DFT-r2SCAN gives a Ga atom (neighbours O at 1.81, 1.82, 1.84 and 1.93 Å; nearest metal Ga at 2.90 Å; 2.45 Å from the defect) at interstitial H (charge +1; as a hydroxyl; nearest metals Ga at 2.5 Å, Zn at 2.5 Å, Ga at 2.7 Å, Ga at 3.4 Å and In at 3.4 Å) in amorphous phase of InGaZnO₄ (270 K/ps quench) (remark: such values missed their lab check; a learned potential made the glass) a quadrupole coupling C_Q of ⁷¹Ga of 25.4 MHz and a field-gradient asymmetry η of 0.56.